Calculated properties

At the DFT (r2SCAN) level, Sr2Pd (P-62m) shows a net moment of 0.00 μB per atom.